{"compound": "CuFeHf2O6", "space_group": "Pca21", "method": "r²SCAN+U", "mass density [g/cm^3]": 7.25, "energy above the convex hull of competing phases [meV/atom]": 79}
{"compound": "B12HfOs3Zr8", "space_group": "Pmm2", "method": "r²SCAN", "formation energy [eV atom⁻¹]": -0.94}
{"compound": "Hf2Ti3Fe6Co2Sn3", "space_group": "R-3m", "method": "r²SCAN", "formation energy [eV atom⁻¹]": -0.17}
{"compound": "O3Pt2", "space_group": "P-1", "method": "r²SCAN", "mean atomic volume [Å3/atom]": 12.1}
{"compound": "B4CoFe3Y4", "space_group": "P-42m", "system": "double counting: fixed, bands: pbesol, kelvin: 600", "method": "PBEsol+DMFT at 600 K with a fixed double counting, paramagnetic", "PM-state E_gap (DMFT) [eV]": 0.0, "m*/m_band (DMFT)": 1.54, "electronic specific heat coefficient γ per formula unit from dynamical mean-field theory [mJ/(mol K²)]": 59.1, "largest long-lived local moment of the paramagnet along a single axis from dynamical mean-field theory [μ_B]": 0.67, "max. local √⟨m_z²⟩ (DMFT) [μ_B]": 1.86}
{"compound": "YNbO3", "space_group": "Pnma", "method": "r²SCAN", "mass density [g/cm^3]": 5.98, "energy above the convex hull of competing phases [meV/atom]": -25, "cohesive energy of the solid [eV atom⁻¹]": 7.12}
{"compound": "IrCuSi2", "space_group": "P21", "method": "r²SCAN", "net magnetic moment μ [μB/atom]": 0.00}
{"compound": "La2MnN2", "space_group": "I4/mmm", "method": "r²SCAN", "formation energy [eV atom⁻¹]": -1.26}
{"compound": "MnTi4", "space_group": "I4/m", "method": "r²SCAN", "net magnetic moment μ [μB/atom]": 0.00}
{"compound": "BeO4SiZn", "space_group": "R3", "method": "HSE", "net magnetic moment μ [μB/atom]": 0.00}
{"compound": "Cu4Si", "space_group": "I4/m", "method": "r²SCAN", "formation energy [eV atom⁻¹]": -0.05}
{"compound": "anti-Ruddlesden–Popper As2Ca4O(103) slab", "method": "r²SCAN+rVV10", "surface energy σ [J/m2]": 1.07}
{"compound": "Be2Ni", "space_group": "P-3m1", "method": "r²SCAN", "bulk modulus B [GPa]": 174}
{"compound": "TcAg2Zn", "space_group": "P4/nmm", "method": "r²SCAN", "mass density [g/cm^3]": 9.25, "energy above the convex hull of competing phases [meV/atom]": 152, "cohesive energy of the solid [eV atom⁻¹]": 3.27, "density of states at the Fermi energy [per eV per atom]": 0.40}
{"compound": "Cu2NiO5Zn", "space_group": "P2/m", "method": "r²SCAN+U", "calculated bandgap energy [eV]": 0.00}
{"compound": "FeInO4Zn", "space_group": "P2/m", "method": "r²SCAN+U", "maximum atomic magnetic moment μ_max [μ_B]": 3.84, "net magnetization [T]": 0.00, "energy change from FM to the most stable non-FM ordering [meV per magnetic atom]": -114.3}